First-principles data

According to r2SCAN, ordered Mg0.5Zn0.5Pt [P4/mmm] has a Zn quadrupolar coupling magnitude of 6.75 MHz and a highest zero-field quadrupole resonance frequency of the Zn nuclei of 2.02 MHz.
At the r2SCAN level, Hf2InSb3 [P-4m2] shows a plasma energy ħω_p of 3.78 eV, a root mean square (RMS) electron velocity on the Fermi surface of 6.00 ×10⁵ m/s, a figure of merit ρ_0λ of 22.5 ×10⁻¹⁶ Ω m², a lowest plasma frequency ω_p of 2.19 eV, a largest intraband plasma frequency of 4.36 eV and a ρ × λ (best axis) of 17.0 ×10⁻¹⁶ Ω m².
According to r2SCAN+rVV10, Y4Sb2TeSe [P2/m] has a shear modulus of elasticity of 41.5 GPa, a modulus of elasticity of 104 GPa, a Poisson ratio of 0.25, a ρ of 5.98 g cm⁻³, an incompressibility K of 69.5 GPa and a universal elastic anisotropy index of 1.4.
At the r2SCAN+rVV10 shifted to the HSE06 gap level, ordered K1.5Li1.5As [R-3m] shows an ordinary-ray index of refraction at a wavelength of 589 nm of 3.02 and a refractive index n_c at 589 nm of 2.85.